Computed values

orthorhombic Fe5Ir (Cmmm) was studied in GGA-PBEsol, where its atomic volume equals 11.8 A^3/atom.
A (110) film of Pd8Cu (about 12 Å thick ({100} on the underlying cubic axes)) was studied in GGA-PBEsol, where its unit-cell parameter a equals 3.848 Å, its b-axis length equals 11.54 Å, its average nearest-neighbor distance equals 2.665 Å and its geometric thickness (center to center of the outermost atoms) equals 9.506 Å.
Within Stillinger-Weber (force field), rhombohedral HgS2SeZn2 (R3m) is found to have a Voigt–Reuss–Hill shear modulus of 25.86 GPa, an E_VRH of 69.74 GPa, a C11 of 107.4 GPa, a C12 of 58.06 GPa, a C13 of 58.68 GPa and a C33 of 126.3 GPa.
Within r²SCAN, the (100) surface of Pb2SeTe (I41/amd) (15.7 Å film) is found to have a VBM depth below vacuum of 4.60 eV.
V_Sn⁰ (site 3 of 3) in monoclinic Si4Sn3 (C2/m) (cell size N_atoms = 42) was studied in MS-PBEl, where its DOS within ~0.4 eV of EF equals 0.141 states/eV per atom.
Within HSE, a (110)-oriented L21 HfPd2Sn surface (4.6 Å slab) is found to have a workfunction of 4.01 eV.
Within r2SCAN+D3(BJ), Se_Te (site 1 of 2) in triclinic ordered SnS1.5Te0.5 (P1) (site fraction 1/4) is found to have a DOS within ~0.4 eV of EF of 0.108 states/eV per atom.
a (10-10)-oriented rhombohedral GaRu3Sc4 surface (R-3m) (5.2 Å slab) was studied in HSEsol (remark: doubtful: it includes the strain energy of another functional's geometry), where its E_surf equals 2.20 J/m².
V_I⁰ in a sheet of BrIS2Sc2 (cell size N_atoms = 36) was studied in r²SCAN (remark: doubtful), where its workfunction equals 4.40 eV.
Within optB88-vdW, H_i⁰ in tetragonal Ge3Pt4SiY2 (P-4m2) (cell size N_atoms = 30) is found to have a DOS within ~0.4 eV of EF of 0.389 states/eV per atom.
Te_Ca in cubic CaF2 (Fm-3m) (site fraction 1/8) was studied in PBE0-1/3, where its calculated energy gap between occupied and unoccupied states equals 4.122 eV, its net spin magnetic moment per cell equals 2 μB and its maximum atom-resolved spin moment equals 0.642 μB.
Fe5GaSn2 (Cmmm) was studied in DFT-LDA, where its calculated electronic band gap equals 0.00 eV.
Within GGA-PBEsol, a neutral Hg vacancy in BaHg2 (Imma) (24-atom cell, Ba-rich) is found to have a ΔEf of 0.28 eV.
Within MACE-MPA-0 (machine-learned potential), Rb_Cs in tetragonal Br2Cl4Cs2V (I4/mmm) (site fraction 1/8) is found to have a substitution energy of 0.20 eV.
Within r2SCAN+SOC, a (11-20)-oriented trigonal Bi2Sr3 surface (P-3m1) (14.1 Å slab) is found to have an electron affinity of 2.89 eV.
P_S (site 1 of 3) in monoclinic PtS6Ta2 (C2/m) (site fraction 1/18) was studied in r2SCAN+D3(BJ), where its unit-cell parameter a equals 11.89 Å, its b-axis length equals 3.250 Å, its lattice constant c equals 9.974 Å, its avg. dopant–NN distance (3 neighbors) equals 2.483 Å and its volume change per atom equals -0.389 %.
La_Ba (site 3 of 4) in monoclinic Ba7In3O2 (P2/m) (site fraction 1/14) was studied in r2SCAN+D3(BJ)-ATM, where its DOS within ~0.4 eV of EF equals 0.480 states/eV per atom.
a (110)-oriented tetragonal NbRu2V surface (P4/mmm) (8.2 Å slab) was studied in HSE, where its calculated electronic band gap equals 0.00 eV.
a (100)-oriented orthorhombic ordered Rb0.5Li0.5Cl surface (Cmcm) (4.1 Å slab) was studied in r²SCAN, where its electron affinity equals 1.39 eV.
Within HSE, the (100) surface of ZrCoPt2 (I4/mmm) (5.8 Å film) is found to have a DOS within ~0.2 eV of EF of 0.462 states/eV per atom, a spin polarization near EF of -10.05 % and a maximum atom-resolved spin moment of 2.296 μB.
F_O in trigonal O6RuSrTe (P312) (site fraction 1/18) was studied in SevenNet-0 (machine-learned potential), where its substitution energy equals -0.86 eV.
Within r2SCAN+rVV10, W8Cr (I4/mmm) is found to have a calculated electronic band gap of 0.00 eV.
Sn_Ta in L12 Rh3Ta (site fraction 1/8) was studied in PET-OMat-S (machine-learned potential), where its substitution energy equals 1.25 eV.
Within HSE, a (001)-oriented film of Ga5Ir6Ni (roughly 13 Å in thickness, a {110} face of the cubic parent, outermost gallium substituted with cadmium) is found to have a magnetization M of 0.22 μB/atom.
a (010)-oriented rhombohedral ordered Mg0.2Hg0.8Te surface (R3m) (9.2 Å slab) was studied in AM05, where its VBM depth below vacuum equals 5.13 eV.
Within GGA-PBEsol, a (100)-oriented tetragonal Ga2LaNiRh surface (P4/nmm) (4.3 Å slab) is found to have an E_surf of 1.29 J/m².
Within MACE-MPA-0 (machine-learned potential), tetragonal GeMgV (P4/nmm) is found to have a K0 of 76 GPa.
Y3PdZn3Si2 (P-62m) was studied in GGA-PBEsol, where its atomic volume equals 18.6 A^3/atom.
Within GGA-PBEsol, Ba2IrO3 (Immm) is found to have a θD from elastic constants of 324.0 K.
Within r²SCAN, a (100)-oriented monoclinic ordered Ge0.8Si0.2 surface (C2/m) (slab thickness 17.2 Å, H-passivated) is found to have an electron affinity of 3.56 eV.
Within GGA-PBEsol, Y_Hf in tetragonal HfP2Sc (I41/amd) (site fraction 1/8) is found to have a substitution energy of -0.53 eV.
Within WC, a two-dimensional crystal of monoclinic STeW (Pm) (1L) is found to have an electron affinity of 3.79 eV.